DFT results

DD-PBE0 on HSE06 geometries gives the B_N-Be_B complex in h-BN (at the measured lattice, charge 0, spin 1/2, about Cs symmetry, nucleus: Be with 3 N at 1.59 to 1.92 Å, part of the defect, 2.15 Å from the atom with the most spin) (remark: the sign means little, as η is near 1) a quadrupole coupling eQVzz/h of ⁹Be of -1.91 MHz.